[LDA] KRbSnCl6 (P3m1, trigonal) (remark: doubtful: it includes the strain energy of another functional's geometry): enthalpy of mixing ΔH_mix from the P-3m1 end members Rb2SnCl6 and K2SnCl6 = -0.590 meV atom⁻¹